Computed values

Formula; Symmetry; Case; Theory; Remark; Result
amorphous ZrF4; -; reaction Zr* + 4 F* + 2 CH4(g) → Zr vacancy + ZrF2(CH3)2(g) + 2 HF(g) at a top Zr atom (originally bonded to 6 F), 1.39 nm² cell; HSE06-D3(BJ)//r2SCAN+rVV10; "r2SCAN+rVV10 missed its lab check on which materials etch; one site of one small amorphous model"; overall reaction energy per atom removed 7.35 eV
MoSi2; I4/mmm; C11b structure, [100] tension at a constant hydrostatic pressure of 4 GPa, other stress components relaxed, stress and strain relative to the hydrostatic state; r²SCAN; past the first instability in r2SCAN; frequency of the softest non-translational phonon mode in a small supercell under 15% tensile strain (negative values denote imaginary modes) -1.00 THz
amorphous In2O3; -; "O atom (of a hydroxyl; neighbours In at 2.18 Å (which has 6 O), In at 2.23 Å (5 O), In at 2.36 Å (6 O); H at 0.984 Å; 0.98 Å from the defect) at interstitial H (charge +1; as a hydroxyl; nearest metals In at 2.5 Å, In at 2.6 Å, In at 2.9 Å, In at 3.1 Å and In at 3.3 Å)"; r2SCAN ΔSCF; "a learned potential made the glass; the structure isn't a minimum in HSE06; without the cell's charged background, about 0.2 eV higher per unit of positive charge"; ΔE_B(O 1s) with respect to the pristine-film O average 2.08 eV
Si:Te (Fd-3m, 3.12 at.% substitutional, N_Te = 1.5×10²¹ cm⁻³); -; periodically repeated neutral dopants, lattice constants fixed at the undoped r2SCAN values, no SOC; HSE06 on r2SCAN geometries; this method missed its lab check; "calculated energy gap change of the dopant-free host with an equal number of excess electrons in a homogeneous neutralizing background -0.100 eV; optical mass m_opt with the donors replaced by host atoms and jellium at the same free-electron count 0.351 mₑ; unscreened free-carrier plasma energy of the undoped crystal with as many electrons and a uniform neutralising background 3.49 eV"
a-In–Ga–Zn–O with cation ratio In:Ga:Zn = 3:2:1; -; "Ga atom (neighbours O at 1.85, 1.89, 1.91 and 2.03 Å; H at 1.67 Å; nearest metal Ga at 2.79 Å; 1.67 Å from the defect) at an O vacancy holding one H (charge -1; as H on metal; the missing O was bonded to 2 In and 2 Ga; nearest metals Ga at 2.0 Å, In at 2.1 Å, In at 2.2 Å, Ga at 2.2 Å and In at 3.5 Å)"; HSE06 on r2SCAN geometries; "such values missed their lab check; a learned potential made the glass; metals trap two of the electrons, and in HSE06 such forms are almost never as stable as charge +1"; "⁷¹Ga C_Q 11.0 MHz; η_Q 0.69"
C; Fd-3m; constant hydrostatic P = −2 GPa, tension ∥ [100], other σ_ij relaxed, σ and ε referenced to the state under P alone; GGA-PBEsol; -; "true stress in tension at 30% strain 200.4 GPa; true stress in tension at 32.5% strain 205.5 GPa; true stress in tension at 35% strain 208.9 GPa; true stress in tension at 37.5% strain 210.2 GPa; true stress in tension at 40% strain 208.3 GPa; true stress in tension at 42.5% strain 205.2 GPa"
gaseous SiH3I; -; name: iodosilane; PBE0-D3(BJ)//ωB97X-D3(BJ); -; "vertical ionisation energy (VIE) 9.69 eV; adiabatic ionization potential 9.46 eV"
methylated amorphous SiO2 (a model of SiOCH), with 2.8 Si-CH3 and 1.4 OH per nm²; -; reaction O-H* + Ru(cymene)(chd) → O-Ru(cymene)(chd·H)* (Ru(cymene)(chd) = (1,3-cyclohexadiene)(p-cymene)ruthenium), 1.45 nm² cell, gas at 10 Pa; transition-state theory on ωB97M-V//r2SCAN+rVV10; "r2SCAN+rVV10 missed its lab check on sticking probabilities; a lower path may exist; one patch of a glass that a learned potential made; the slab may have a lower form"; "Arrhenius activation energy E_a with the adsorbed state as initial state, T = 250 °C 0.97 eV; lg(k/s⁻¹) for the reaction starting from the adsorbed state, 250 °C 2.6; log10 of the rate constant of the reverse reaction in s⁻¹ at 250 °C 6.8; lg(r_f / s⁻¹) per site, reverse reaction excluded, T = 250 °C -3.1"
gaseous BaF2; -; name: barium difluoride; B2GP-PLYP-D3(BJ)//ωB97X-D3(BJ); not checked against measurements; "vertical ionisation energy (VIE) 11.04 eV; adiabatic ionization potential 10.24 eV; EA (vertical) 0.49 eV; adiabatic electron affinity E_ea 0.56 eV; vertical detachment energy (VDE) of the anion 0.61 eV"
ZnInGaO4; R3m; K on Zn's site; r²SCAN; -; Q_Bader(K), q = -1 0.78 e
gas-phase reaction TiI4 + HCOOH → Ti(HCOO)I3 + HI; -; -; PBE0-D3(BJ)//ωB97X-D3(BJ); the same calculation in ωB97M-V missed its lab check on transition metals' reaction enthalpies; 298 K reaction enthalpy 23.6 kJ/mol
gaseous Fe(CO)2; -; name: dicarbonyliron; ωB97M-V//ωB97X-D3(BJ); -; GS spin multiplicity 3
amorphous HfO2 with 6.7 OH per nm²; -; "C atom (bonded to O and 2 C; one of 2 alike) of intact adsorbed acetylacetone (enol), coverage 0.84 per nm²"; r2SCAN ΔSCF on r2SCAN+rVV10 geometries; "not checked against measurements; one small patch, and a learned potential made the glass"; initial-state part of the C 1s shift (relative to C bonded to O and 2 C in gaseous Hacac, 1.25, 1.43 and 1.50 Å from its heavy neighbours) 0.85 eV
beta-Si3N4; -; point defect Hf_Si, charge state 0; r²SCAN; -; "mean QTAIM charge q(N) of 4 atoms 2.0 Å from the centre of the defect -2.12 e; atoms-in-molecules (AIM) charge of one nitrogen atom 2.8 Å from the defect's center -2.31 e; mean QTAIM charge q(Si) of 3 atoms 3.0 Å from the centre of the defect 3.09 e; mean QTAIM charge q(Si) of 2 atoms 3.1 Å from the centre of the defect 3.09 e; mean QTAIM charge q(Si) of 3 atoms 3.2 Å from the centre of the defect 3.09 e; atoms-in-molecules (AIM) charge of one nitrogen atom 3.2 Å from the defect's center -2.31 e"
monoclinic ZrO2; -; point defect Fe_Zr, charge 0, spin 2, about C1 symmetry, nucleus: O with 1 Fe at 2.00 Å and 3 Zr at 2.20 to 2.36 Å, 2.0 Å from the atom with the most spin; DD-PBE0 on HSE06 geometries; the ground state is unsure; "isotropic hyperfine interaction with the oxygen-17 nucleus -3.54 MHz; ¹⁷O axial hyperfine parameter b with A∥ = a + 2b 1.94 MHz; oxygen-17 quadrupole coupling constant (QCC) -4.19 MHz; spin density integrated over the atom's Voronoi cell -0.012 electrons"
a-In–Ga–Zn–O with cation ratio In:Ga:Zn = 1:1:2; -; "O atom (bonded to 2 In and 1 Zn; 3.00 Å from the defect) at an O vacancy (charge 0; the missing O was bonded to 1 In and 2 Zn; nearest metals In at 1.8 Å, Zn at 1.8 Å, Zn at 2.2 Å, Zn at 2.8 Å and In at 3.4 Å)"; HSE06 on r2SCAN geometries; "such values missed their lab check; a learned potential made the glass"; C_Q(¹⁷O) 5.91 MHz
the reactant complex of the gas-phase ligand exchange Rh(CH2CHCH2)3 + AlH3 → RhH(CH2CHCH2)2 + AlH2(CH2CHCH2); -; singlet; ωB97X-D3(BJ); -; "entropy change from the isolated reactants at 298 K and 1 bar -175.3 J/(mol K); Rh···Al separation in the additional bonding contact between the reactants 2.70 Å; Mayer bond order for the additional inter-reactant Rh-Al bond 0.32; net Hirshfeld charge on the first reactant moiety 0.40 e"
F/Ge(100)-(2×1) with F-Ge-Ge-F dimers; -; etch step (*Ge)2(*GeF)GeF + HF(g) → (*Ge)2GeF2 + *GeHF (HF breaking the Ge-Ge dimer bond), A_cell = 1.28 nm²; HSE06-D3(BJ)//r2SCAN+rVV10; not checked against measurements; "adsorption energy E_ads before reaction (negative = exothermic) -0.36 eV; product energy relative to the separated reactants -0.69 eV"
Si40O40N18C10H14 model of amorphous SiOCN with 11 at.% hydrogen; -; one Ar atom, at the bottleneck of one simulation cell, in a ring of 9 Si, 2 C, 4 N and 3 O atoms, centered 1.92 Å from the nearest atom of the unperturbed glass, shortest contact Ar–H 2.41 Å; transition-state theory on r2SCAN+rVV10; "not checked against measurements; the glass is a bond-switching model; uncertain by an order of magnitude or more; a real film may be far more permeable"; "decimal logarithm of the permeability P (mol m⁻¹ s⁻¹ Pa⁻¹) of that simulation cell in the dilute-gas limit at 200 °C -27.2; decimal logarithm of the permeability P (mol m⁻¹ s⁻¹ Pa⁻¹) of that simulation cell in the dilute-gas limit at 400 °C -23.3"
gas-phase reaction Al(EtCp)I2 → Al(EtCp)I + I; -; -; ωB97M(2)//PBE0-D3(BJ); not checked against measurements; ΔH_298K of reaction 315.8 kJ/mol
Ru(acac)3 in the solid state; -; molecular crystal, P21/c, Z = 4 (primitive cell), ordered model of the disordered structure; PBE0-D4//rev-vdW-DF2; "the same calculation in rev-vdW-DF2 missed its lab check on differences between like compounds; melting and decomposition are ignored; this method overstates metal-organics' vapor pressures, on average over tenfold; the crystal's vibrations may need more k-points"; "log10 vapour pressure (Pa) at 25 °C -3.5; log10 vapour pressure (Pa) at 100 °C 1.0; log10 vapour pressure (Pa) at 150 °C 3.1; log10 vapour pressure (Pa) at 200 °C 4.7; temperature for a sublimation pressure of 1 Torr 399 K"
reaction Mo((CH3)3CN)2(C2H5)Cl* → Mo((CH3)3CN)2Cl* + C2H5* on Mo(110); -; -; harmonic transition-state theory on optB88-vdW//rev-vdW-DF2; "the same calculation in rev-vdW-DF2 missed its lab check on barriers; an earlier saddle may be higher"; log10(k_rev/s⁻¹) at 300 °C, per site at unit coverages 7.7
dissociative electron ionisation of an isolated GeClI molecule into GeI⁺, atomic chlorine and 2 outgoing electrons; -; -; ωB97M-V//ωB97X-D3(BJ); not checked against measurements; 0 K thermochemical limit for the reaction 11.14 eV
a-In–Ga–Zn–O with cation ratio In:Ga:Zn = 2:1:3; -; O atom (bonded to 2 In and 2 Zn at 2.01 to 2.49 Å), sample 1, generated by quenching, no defect introduced; r²SCAN; "such values missed their lab check; a learned potential made the glass"; "C_Q(¹⁷O) -2.81 MHz; η_Q 0.76"